Computed values

- BiMgLi7 in P3m1, no. 156, (11-20) surface plane: r2SCAN+rVV10 electron work function 3.34 eV
- Mn6SiB2 in Immm, no. 71, (110) surface plane: r2SCAN electron work function 4.52 eV
- AlTc7Nb6 in R-3, no. 148, (10-10) surface plane: r2SCAN electron work function 4.26 eV
- Pt2CoGa in I4/mmm, (110) surface: r2SCAN electron work function 4.58 eV
- Sc2N in R-3m, no. 166, (10-17) surface plane: r2SCAN electron work function 3.02 eV
- SnGa2Ta5 in Fmmm, no. 69, (110) surface plane: r2SCAN electron work function 3.73 eV
- ZrIrSi in Pnma, (210) surface: PBEsol electron work function 4.43 eV
- Ti3Cr2Tc2 in R-3m, (10-17) surface: r2SCAN electron work function 4.51 eV
- PtNi2Ti in Cmcm, no. 63, (001) surface plane, non-spin-polarized: r2SCAN electron work function 5.00 eV
- Au2Pd in Immm, no. 71, (031) surface plane: r2SCAN electron work function 5.24 eV
- WScB3 in Cmcm, no. 63, (170) surface plane: r2SCAN electron work function 4.27 eV
- Th5Mn2Ni2N9 in Immm, no. 71, (001) surface plane: r2SCAN+rVV10 electron work function 2.37 eV